Simulation summary

Q: What does rVV10 give for a two-dimensional structure of In6Ga2TeSe7 (Cm, monoclinic) (1 layer) (remark: doubtful)?
A: The VBM depth below vacuum is 5.89 eV.

Q: What does r²SCAN give for a (11-20) slab of GaAlP2 (R-3m, rhombohedral) (9.6 Å film)?
A: The VBM depth below vacuum is 5.34 eV.

Q: What does PBEsol give for a (100) slab of Ca3N2 (C2/m, monoclinic) (12.1 Å film)?
A: The VBM depth below vacuum is 2.60 eV.

Q: What does PBEsol give for the (010) surface of Ag2AlF5 (Immm) (14.0 Å film)?
A: The VBM depth below vacuum is 6.82 eV.

Q: What does r²SCAN give for a (110) slab of Al2Se3 (Imm2, orthorhombic) (18.1 Å film)?
A: The VBM depth below vacuum is 6.35 eV.

Task: estimate the HSE06 result for a (110) slab of CaYIr (F-43m, cubic) (7.1 Å film).
Answer: VBM depth below vacuum 3.13 eV

Q: What does HSE06 give for a (100) slab of HgSe (Pmn21, orthorhombic) (7.9 Å film) (remark: doubtful: a label or description may not fit the structure that was computed)?
A: The VBM depth below vacuum is 5.53 eV.
In experiments on HgSe (F-43m), the ionisation energy is 5.8 eV (photoelectric threshold).

Q: What does r2SCAN+rVV10 give for a two-dimensional structure of WMoS3Se (C2/m, monoclinic) (3 layers) (remark: doubtful)?
A: The VBM depth below vacuum is 5.13 eV.

Task: estimate the LDA result for a (010) slab of Pb5CdS6 (C2/m, monoclinic) (12.3 Å film).
Answer: VBM depth below vacuum 4.85 eV

Task: estimate the HSE06 result for a (001) slab of Tl2CdGeS4 (I-42m, tetragonal) (9.7 Å film).
Answer: VBM depth below vacuum 5.76 eV

Q: What does HSE06 give for the (100) surface of In2GaP2As (I-4m2) (8.2 Å film)?
A: The VBM depth below vacuum is 5.43 eV.

Task: estimate the r2SCAN+rVV10 result for the (010) surface of TlNi3O6 (C2/m) (16.9 Å film).
Answer: VBM depth below vacuum 5.78 eV

Task: estimate the r²SCAN result for a two-dimensional structure of WMoSSe3 (remark: doubtful).
Answer: VBM depth below vacuum 5.74 eV

Q: What does r2SCAN+D3(BJ) give for a two-dimensional structure of Bi2Sb2STe5 (P2/m, monoclinic) (1 layer)?
A: The VBM depth below vacuum is 5.32 eV.

Q: What does PBEsol+D3(BJ) give for a (11-20) slab of KN3 (R-3m, rhombohedral) (10.3 Å film)?
A: The VBM depth below vacuum is 4.79 eV.

Task: estimate the r2SCAN+D3(BJ) result for a sheet of HfSeTe (P-3m1) (3 layers).
Answer: VBM depth below vacuum 4.92 eV

Task: estimate the HSE12 result for a two-dimensional structure of In2Ga4Te5Se (remark: doubtful).
Answer: VBM depth below vacuum 5.70 eV

Task: estimate the HSE06 result for a (11-20) slab of ScSH (P-6m2, hexagonal) (3.5 Å film).
Answer: VBM depth below vacuum 6.75 eV

Q: What does HSE06 give for the (010) surface of In3Al2PSb4 (Cm) (8.8 Å film)?
A: The VBM depth below vacuum is 5.16 eV.

Task: estimate the r²SCAN result for a (100) slab of Ag2GeO3 (Cmc21, orthorhombic) (14.5 Å film).
Answer: VBM depth below vacuum 5.85 eV

Task: estimate the r²SCAN result for a (11-20) slab of Mg2HgZnS4 (P3m1, trigonal) (6.0 Å film).
Answer: VBM depth below vacuum 6.19 eV

Q: What does r²SCAN give for the (11-20) surface of MgCd2ZnSe4 (P3m1) (8.4 Å film)?
A: The VBM depth below vacuum is 6.22 eV.

Task: estimate the TASK result for a (100) slab of Na5HCl4 (I4/mmm, tetragonal) (7.8 Å film).
Answer: VBM depth below vacuum 5.45 eV

Task: estimate the r2SCAN+SOC result for a sheet of WSSe.
Answer: VBM depth below vacuum 5.34 eV